## TaSn3S4Se4 in Pm, ultrathin sheet, 2 monolayers
r2SCAN+D3(BJ) results
cleavage energy: 0.31 J/m2

## Mo2S2SeTe in Cm, sheet, 1 layer
MACE-MPA-0+D3(BJ) (machine-learned potential) results
cleavage energy: 0.53 J/m2

## 3R-WS2 in R3m, ultrathin sheet, 3 monolayers
r2SCAN+D3(BJ) results
cleavage energy: 0.48 J/m2

## Ga2SeS in Cm, sheet, 1 layer
PET-MAD-S 1.6+D3(BJ) (machine-learned potential) results
cleavage energy: 0.30 J/m2

## HgPH3 in P2_1/m, ultrathin sheet, 3 monolayers
rVV10 results
cleavage energy: 0.30 J/m2

## Ta2Cr2O11 in R-3m, ultrathin sheet, 2 monolayers
rVV10 results
cleavage energy: 0.39 J/m2

## ZrV2Te6 in C2/m, ultrathin sheet, 2 monolayers
rVV10 results
cleavage energy: 0.45 J/m2

## TiP2O6F2 in P-3m1, ultrathin sheet, 2 monolayers
rVV10 results
cleavage energy: 0.30 J/m2

## InGaSe3 in Cmc2_1, ultrathin sheet, layer number N = 1
PET-OMat-S+D3(BJ) (machine-learned potential) results
cleavage energy: 0.32 J/m2

## ZrS2Br2 in P-1, ultrathin sheet, 2 monolayers
PET-OMAD-S+D3(BJ) (machine-learned potential) results
cleavage energy: 0.42 J/m2

## MoSSe in R3m, ultrathin sheet, layer number N = 1
r2SCAN+D3(BJ)+SOC results
cleavage energy: 0.45 J/m2

## W2Mo3S10 in Cm, sheet, 1 layer
rVV10 results
cleavage energy: 0.46 J/m2

## CaTlI3 in P2_1/m, ultrathin sheet, 4 monolayers
r2SCAN+rVV10 results
cleavage energy: 0.24 J/m2

## Sn2HfF8 in C2/m, ultrathin sheet, 2 monolayers
rVV10 results
cleavage energy: 0.33 J/m2

## TiS2 in C2/m, sheet, 2 layers
r2SCAN+D3(BJ) results
cleavage energy: 0.45 J/m2

## Sb2AsS2 in C2/m, ultrathin sheet, 3 monolayers
rVV10 results
cleavage energy: 0.61 J/m2

## TiSn3S2Se6 in Cm, ultrathin sheet, layer number N = 1
HSE06+D3 results
cleavage energy: 0.22 J/m2

## NbTi2SnS8 in C2, ultrathin sheet, 3 monolayers
r2SCAN+D3(BJ) results
cleavage energy: 0.39 J/m2

## ScSe2 in P-1, ultrathin sheet, 2 monolayers
r2SCAN+D3(BJ) results
cleavage energy: 0.40 J/m2

## NbSe2IBr in P-1, sheet, 1 layer
MACE-MPA-0+D3(BJ) (machine-learned potential) results
cleavage energy: 0.43 J/m2

## ordered In2SSe1.5Te0.5 in Pm, ultrathin sheet, 2 monolayers
rVV10 results
cleavage energy: 0.35 J/m2

## MnS2 in P6_3mc, ultrathin sheet, 4 monolayers
rev-vdW-DF2 results
cleavage energy: 0.36 J/m2

## WMo2ReSe8 in Pm, ultrathin sheet, layer number N = 1
r2SCAN+D3(BJ) results
cleavage energy: 0.45 J/m2

## 1T'-WTe2 in P2_1/m, ultrathin sheet, 3 monolayers
r2SCAN+D3(BJ) results
cleavage energy: 0.44 J/m2